Computed values

When ZnSiF6 in P-31c is calculated with r2SCAN shifted to the HSE06 gap, the photon energy hν at the 1 per micron onset of direct absorption is 9.14 eV, the calculated absorption threshold measured from the band-gap energy is 0.69 eV, the photon energy hν at the 10 per micron onset of direct absorption is 9.53 eV, the direct contribution to the absorption coefficient at 589 nm is 0.00 per μm and the ideal solar cell efficiency for a 0.5 μm thick absorber with direct absorption only is 0.0 %.

We ran r2SCAN+U on monoclinic Co2Ag5F12 in C2/m and found that its Co-site V_zz is 12.6 ×10²¹ V/m², its asymmetry parameter of the electric field gradient at Co is 0.01, its absolute value of the nuclear quadrupole coupling constant of cobalt is 128 MHz and its position of the highest-frequency peak in the cobalt NQR spectrum is 27.5 MHz.

When monoclinic Ag6CuPd2 in C2/m is calculated with r²SCAN, the palladium 4d occupation number per atom is 9.5, the barycentre of the filled part of the Pd 4d band referenced to the Fermi energy is -2.15 eV, the copper 3d occupation number per atom is 9.9, the barycentre of the filled part of the Cu 3d band referenced to the Fermi energy is -2.37 eV, the silver 4d occupation number per atom is 9.9 and the barycentre of the filled part of the Ag 4d band referenced to the Fermi energy is -4.73 eV.

We ran r²SCAN on BaPt2SbAs in P21/m and found that its cell volume per atom is 22.8 Å^3/atom.

We ran r²SCAN on SrMg4Ir2 in P42/mnm and found that its ⟨q_Bader⟩(Sr) is 1.36 e, its ⟨q_Bader⟩(Mg) is 1.43 e and its ⟨q_Bader⟩(Ir) is -3.53 e.

When monoclinic GaY4PTe2 in P2/m is calculated with r2SCAN+rVV10, the interband imaginary permittivity ε″ at 0.5 eV is 24, the interband imaginary permittivity ε″ at 0.75 eV is 25, the interband imaginary permittivity ε″ at 1 eV is 18, the interband imaginary permittivity ε″ at 1.25 eV is 13, the interband imaginary permittivity ε″ at 1.5 eV is 10 and the interband imaginary permittivity ε″ at 2 eV is 7.1.

When Y3Mg2CrS8 in R-3m is calculated with r²SCAN, the mean atoms-in-molecules (AIM) basin volume for Y is 14.1 Å³, the mean atoms-in-molecules (AIM) basin volume for Mg is 6.8 Å³, the mean atoms-in-molecules (AIM) basin volume for Cr is 10.6 Å³ and the mean atoms-in-molecules (AIM) basin volume for S is 32.3 Å³.

When monoclinic GaYO3 in C2/c is calculated with HSE06, the calculated direct band gap is 5.27 eV and the calculated band gap with SOC is 5.10 eV.